Calculated properties

Si–O bond cleavage in Si(OSiH<sub>3</sub>)<sub>3</sub>-OH (a cluster model of SiO<sub>2</sub>) by F⁻ in aqueous solution, with 3 extra explicit water molecules and 1 M etchant, via an associative route / LC-ωPBE-D3(BJ)/SMD//B3LYP-D4 (remark: this method missed its lab check) / free energy of the pre-reaction complex with respect to the isolated reactants at 25 °C 25.5 kJ/mol / activation free energy from the separated reactants to the first transition state (Si–F bond formation) at 25 °C 56.4 kJ/mol / Gibbs free energy change for forming the intermediate adduct from the separated reactants at 25 °C 37.6 kJ/mol / free energy of the second transition state (Si–O bond breaking and hydrogen transfer) with respect to the isolated reactants at 25 °C 97.7 kJ/mol / ΔG(separated reactants → product complex) at 25 °C 33.0 kJ/mol
HF<sub>2</sub>⁻-induced splitting of GeH(OH)<sub>2</sub>-SiH<sub>3</sub> (SiGe model cluster) at its Ge–Si bond under aqueous conditions, microsolvated by 3 additional H2O, c(etchant) = 1 mol/L, direct path without an adduct / r2SCAN-D4/SMD//B3LYP-D4 (remark: this method missed its lab check) / free energy of the pre-reaction complex with respect to the isolated reactants at 25 °C 9.8 kJ/mol / Gibbs energy of the first transition state relative to the separated reactants (Ge-F forms, Ge-Si breaks and 2 H transfers, 25 °C) 134.1 kJ/mol / ΔG(separated reactants → intermediate) at 25 °C, with the bond cleaved and a new substituent on the central atom 119.5 kJ/mol / ΔG‡ of TS2 (3 H transfers) measured from the separated reactants at 25 °C 111.9 kJ/mol / ΔG(separated reactants → product complex) at 25 °C -31.5 kJ/mol
F⁻-induced scission of the Si-Cl bond of the halogen-etched Si model cluster Si(SiH<sub>3</sub>)<sub>3</sub>-Cl in water, with 3 extra explicit water molecules and 1 M etchant, via an associative route / ωB97M-V/C-PCM//B3LYP-D4 (remark: this method missed its lab check) / free energy of the pre-reaction complex with respect to the isolated reactants at 25 °C 30.2 kJ/mol / Gibbs free energy change for forming the intermediate adduct from the separated reactants at 25 °C -32.4 kJ/mol / ΔG(separated reactants → product complex) at 25 °C -41.6 kJ/mol
aqueous Ge–H oxidation of Ge, modeled by the cluster GeH(GeH<sub>3</sub>)<sub>2</sub>-H, with HO<sub>2</sub>⁻ as the oxidizing agent, 1 further explicit water, etchant at 1 mol/L, one-step oxidation / ωB97M-V/C-PCM//B3LYP-D4 (remark: this method missed its lab check; with so few waters the separated reactants lie too high, so the etchant seems too reactive) / free energy of the pre-reaction complex with respect to the isolated reactants at 25 °C 39.2 kJ/mol / ΔG(separated reactants → product complex) at 25 °C -337.6 kJ/mol
aqueous cleavage of the B-O bond of [B(OH)3-OSiH3]⁻ (a cluster model of borosilicate glass) by water (helped by H3PO4), with 3 extra water molecules treated explicitly, 1 mol L⁻¹ etchant, via a dissociative pathway / LC-ωPBE-D3(BJ)/SMD//B3LYP-D4 (remark: this method missed its lab check) / free energy of the pre-reaction complex with respect to the isolated reactants at 25 °C -20.7 kJ/mol / Gibbs energy of the first transition state relative to the separated reactants (B-O breaks and 2 H transfers, 25 °C) -3.3 kJ/mol / G<sub>rel</sub> of the intermediate (bond cleaved without replacement, T = 25 °C, isolated reactants as zero) -35.3 kJ/mol / Gibbs free energy change ΔG on going from the separated reactants to the second TS (B–O bond formation) at 25 °C 10.9 kJ/mol / ΔG(separated reactants → product complex) at 25 °C 1.3 kJ/mol
HF-induced splitting of Si(NH<sub>2</sub>)<sub>3</sub>-NHBH<sub>2</sub> (SiBN model cluster) at its Si–N bond under aqueous conditions, with 3 extra explicit water molecules and 1 M etchant, via an associative route / r2SCAN-D4/SMD//B3LYP-D4 (remark: this method missed its lab check) / free energy of the pre-reaction complex with respect to the isolated reactants at 25 °C -2.8 kJ/mol / activation free energy from the separated reactants to the first transition state (Si–F bond formation) at 25 °C 3.9 kJ/mol / Gibbs free energy of the first intermediate (adduct) relative to the separated reactants at 25 °C -49.7 kJ/mol / Gibbs free energy change from the free reactants to the second transition state (formation of the Si–O bond and 2 hydrogen transfers) at 25 °C 9.6 kJ/mol / G(INT2, adduct) − G(separated reactants) at 25 °C -64.7 kJ/mol / TS3 free energy relative to infinitely separated reactants (Si–N scission with 2 H transfers, T = 25 °C) 20.9 kJ/mol
cleavage of the Si-N bond in Si(OH)<sub>3</sub>-NH<sub>2</sub> (a Si3N4 model cluster) by aqueous F⁻, with 2 extra explicit water molecules and 1 M etchant, via an associative route / ωB97M-V/C-PCM//B3LYP-D4 (remark: this method missed its lab check) / free energy of the pre-reaction complex with respect to the isolated reactants at 25 °C 2.3 kJ/mol / activation free energy from the separated reactants to the first transition state (Si–F bond formation) at 25 °C 35.4 kJ/mol / Gibbs free energy of the first intermediate (adduct) relative to the separated reactants at 25 °C 17.2 kJ/mol / relative Gibbs energy of TS2 (hydrogen transfer, 25 °C, separated reactants as zero) 35.8 kJ/mol / G(INT2, adduct) − G(separated reactants) at 25 °C 26.3 kJ/mol / G<sub>rel</sub> of the 3rd intermediate (adduct, T = 25 °C, zero at isolated reactants) 13.2 kJ/mol
hydrolysis of the B–F bond in [B(OH)F<sub>2</sub>–F]⁻ by H2O in aqueous solution, 3 further explicit waters, in pure water, dissociative path / DLPNO-CCSD(T)/CBS//B3LYP-D4 plus ωB97M-V/SMD solvation (remark: this method missed its lab check) / free energy of the pre-reaction complex with respect to the isolated reactants at 25 °C 17.6 kJ/mol / G<sub>rel</sub> of the intermediate (bond cleaved without replacement, T = 25 °C, isolated reactants as zero) 86.6 kJ/mol / ΔG(separated reactants → product complex) at 25 °C 44.0 kJ/mol